Tl3FeO6 in No. 36 by HSE06 → computed smallest valence-to-conduction band separation at the same k-point 0.59 eV
Cu9Ga2Ge in No. 123 by r2SCAN → reflectance at 450 nm 55 %, reflectance at 550 nm 75 %, reflectance at 633 nm 80 %, reflectance at 650 nm 80 %
Rh2Zn3 in No. 83 by r2SCAN → real permittivity ε′ at 633 nm -4.0, ε″(633 nm) 20
Sr3Ag2In7 in No. 166 by r2SCAN → imaginary part of the interband dielectric function at 0.5 eV 81, imaginary part of the interband dielectric function at 0.75 eV 52, imaginary part of the interband dielectric function at 1 eV 42, imaginary part of the interband dielectric function at 1.25 eV 29, imaginary part of the interband dielectric function at 1.5 eV 24, imaginary part of the interband dielectric function at 2 eV 15
SrAg4Ge2 in No. 65 by r2SCAN → second-order elastic constant C11 118 GPa, second-order elastic constant C12 65.4 GPa, second-order elastic constant C13 30.8 GPa, second-order elastic constant C22 108 GPa, second-order elastic constant C23 65.5 GPa, second-order elastic constant C33 117 GPa
CaPdF6 in R-3m by r2SCAN → mh* (ab plane) 3.9 m₀, effective hole mass along the crystallographic c axis 11 m₀
Ru-1212 in No. 123 by r²SCAN+U → distance to the convex hull 28 meV atom⁻¹, theoretical density 6.68 g/cm³
BaSrPdAu in No. 216 by r2SCAN → real permittivity ε′ at 633 nm 2.9, ε″(633 nm) 18
C14H14N12O6Zn in No. 2 by r²SCAN+rVV10 shifted to the HSE06 gap → index of refraction at 48° to the b-axis for a wavelength of 589 nm 1.54, index of refraction at 43° to the b-axis for a wavelength of 589 nm 1.80, refractive index at 589 nm for light polarized at 39° to a 2.02
RbLaTiSe4 in No. 11 by r²SCAN+rVV10 → mean Bader charge on rubidium atoms 0.83 e, mean Bader charge on lanthanum atoms 1.87 e, mean Bader charge on titanium atoms 1.65 e, mean Bader charge on selenium atoms -1.09 e
Mn3Ni in No. 123 by r2SCAN → Bader volume averaged over Mn sites 13.2 Å³, Bader volume averaged over Ni sites 14.4 Å³
Ni2P2Se3S3 in No. 1 by r²SCAN+rVV10 → electron mass in a direction 14° away from the perpendicular to the b–c plane 2.1 m₀, effective electron mass along a direction 21° from [010] 2.4 m₀, effective mass mn* for electrons 11° away from the c axis 8.4 m₀